gaseous Ru(PH3), name: (phosphine)ruthenium by ωB97X-D3(BJ) (remark: a species has a lower, rearranged form) => zero-point vibrational energy (ZPVE) 0.747 eV, lowest harmonic vibrational frequency 421 1/cm, highest harmonic vibrational frequency 2449 1/cm